DFT results

Task: estimate the DD-r2SCANH result for ordered In0.125Ga0.75Al0.125N in #216.
Answer: calculated width of the largest electronic gap close to EF 2.977 eV and calculated highest occupied to lowest unoccupied eigenvalue gap 2.977 eV

Q: What does PBEsol give for Ta5W4Al in #123?
A: The average volume per atom is 16.5 Å³ per atom.

Q: What does PBEsol give for Fe3AlSi2 in #123?
A: The lowest zone-center optical phonon frequency (negative if imaginary) is 147.2 cm⁻¹.

Task: estimate the r2SCAN+SOC result for a Zr3In2Al(110) slab in #123 (t_film = 6.5 Å).
Answer: work function Φ 3.86 eV

Task: estimate the r2SCAN result for MgZn2P2 in #12.
Answer: average volume per atom 17.2 Å³ per atom

Q: What does r2SCAN give for Nb4Pd7Pt5 in #8?
A: The theoretical density is 14.05 g cm⁻³, the mean nearest-neighbor separation is 2.757 angstrom, the length of lattice vector a is 9.747 angstrom, the b is 9.151 angstrom, the c-axis lattice parameter is 7.381 angstrom and the lattice angle β of the conventional cell is 131.3 °.

Q: What does sX-LDA give for the (001) surface of BaAg2HfSe4 in I222 (12.8 Å film)?
A: The electron affinity is 3.90 eV.

Task: estimate the HSE06 result for a Rb2AgCl7(100) slab in #12 (t_film = 10.0 Å).
Answer: electron affinity 5.03 eV

Q: What does HSE06 give for an Au2AgZn(11-20) slab in #166 (t_film = 5.8 Å) (remark: doubtful: it includes the strain energy of another functional's geometry)?
A: The surface energy is 0.90 J/m2.

Q: What does r2SCAN give for a sulfur dopant on an oxygen site (site 7 of 9) in YLuO3 in #8 (1 of 18 replaced)?
A: The substitutional energy is 4.64 eV.

Q: What does PBEsol give for Mn5ZnGa4 in #123?
A: The formation energy is -0.10 eV atom⁻¹.

Q: What does PET-OMat-S (machine-learned potential) give for Ti3NbSi2 in #42?
A: The formation energy is -0.68 eV atom⁻¹.